According to SevenNet-l3i5 (machine-learned potential), tetragonal Hf5Cd (space group No. 123) has a lowest zone-center optical phonon frequency (negative if imaginary) of 38.99 cm-1. At the r2SCAN level, trigonal Ga4N2PAs (space group No. 156) shows a lowest zone-center optical phonon frequency (negative if imaginary) of 57.44 cm-1. According to PET-OMat-S (machine-learned potential), orthorhombic MgPt2In (space group No. 25) has a lowest zone-center optical phonon frequency (negative if imaginary) of 17.92 cm-1. According to HSE06+D3(BJ), trigonal TaReS3Te (space group No. 156) has a lowest zone-center optical phonon frequency (negative if imaginary) of 30.44 cm-1. At the r2SCAN level, orthorhombic ZrCuGaAl (space group No. 47) shows a lowest zone-center optical phonon frequency (negative if imaginary) of 99.02 cm-1, a dimensionless electron–phonon coupling λ_el-ph of 0.294 and a mean free path of electrons at 300 K of 10.65 nm. At the r2SCAN level, tetragonal FeIr2Rh (space group No. 119) shows a lowest zone-center optical phonon frequency (negative if imaginary) of 131.2 cm-1. According to r2SCAN, In3PAs2 (space group P3m1) has a lowest zone-center optical phonon frequency (negative if imaginary) of 41.53 cm-1. At the PBEsol level, InGa3PSb3 (space group P3m1) (-3% uniaxial strain along [1-100]) shows a lowest zone-center optical phonon frequency (negative if imaginary) of 28.42 cm-1.